| compound | space group | case | method | remark | surface energy [J/m2] |
|---|---|---|---|---|---|
| monoclinic K₂HOBr(100) | P2₁/m, monoclinic | 6.3 Å film | HSE06 | - | 0.2 |
| trigonal HgSnSe(112̄0) | P3m1, trigonal | 6.2 Å film | PBEsol | - | 0.3 |
| cubic AcOH(110) | F4̄3m, cubic | 8.3 Å film | PBEsol | - | 0.7 |
| tetragonal BeCd₃Te₄(100) | I4̄2m, tetragonal | 15.7 Å film | PBEsol | - | 0.7 |
| Ca2MgWN4 | Pmn21 | (110) surface, 9.5 Å film | HSE06 | - | 0.8 |
| cubic BaPdIn(110) | P2₁3, cubic | 10.1 Å film | HSE06 | doubtful: it includes the strain energy of another functional's geometry | 0.6 |
| CoPtCu2 | P4mm | (110) surface, 7.5 Å film | PBEsol | - | 2.2 |
| monoclinic TiGeO₄(001) | P2₁/c, monoclinic | 7.4 Å film | rigid-ion Morse (force field) | - | 1.9 |
| monoclinic AuSn₄Sb(110) | C2/c, monoclinic | 11.4 Å film | PET-OMAD-S (machine-learned potential) | - | 0.3 |
| cubic BaSrPdAg(110) | F4̄3m, cubic | 16.2 Å film | LDA | doubtful: it includes the strain energy of another functional's geometry | 0.6 |
| monoclinic calcium metavanadate(001) | C2/c, monoclinic | 11.1 Å film | r2SCAN+D3(BJ) | - | 0.7 |
| orthorhombic MgHg₂Te₃(100) | Cmc2₁, orthorhombic | 20.6 Å film | MACE-MPA-0 (machine-learned potential) | - | 0.1 |